Simulation summary

Q: What does HISS give for CuZnS2O8 in C2/m (+1.5% biaxial strain in the (001) plane)?
A: The computed electronic band gap is 4.33 eV.

Task: estimate the r²SCAN result for tetragonal Ni3Ir2CoSi6 in P4mm, #99.
Answer: atomic volume 12.2 Å3/atom